Simulation summary

Task: estimate the HSE06 on r2SCAN geometries result for a Zn atom (neighbours O at 1.89, 1.92, 2.15 and 2.38 Å; nearest metal Zn at 3.03 Å; 1.73 Å from the defect) at an O vacancy (charge +2; the missing O was bonded to 1 In, 1 Ga and 1 Zn; nearest metals Zn at 1.7 Å, In at 2.1 Å, Ga at 2.9 Å, Zn at 3.2 Å and Zn at 3.5 Å) in InGaZnO4 (amorphous, quench rate = 270 K/ps) (remark: such values missed their lab check; a learned potential made the glass; includes a lasting rearrangement of the glass).
Answer: zinc-67 quadrupolar coupling C_Q -39.2 MHz and EFG asymmetry parameter η 0.68